Computed values

Crystal	Space group	Case	Method	Result
Ge3 Si5 Ti8	P2/m	point defect V$_{Ge}^{0}$ (site 1 of 2), 32-atom cell	DFT-PBE	N(E) within ~0.4 eV of E$_{F}$ 0.644 states/eV per atom
willemite-II Si$_{3}$N$_{4}$	I$\bar{4}$3d	point defect Ce$_{Si}$, 1 in 12	SevenNet-0+D3(BJ) (machine-learned potential)	substitutional energy 1.02 eV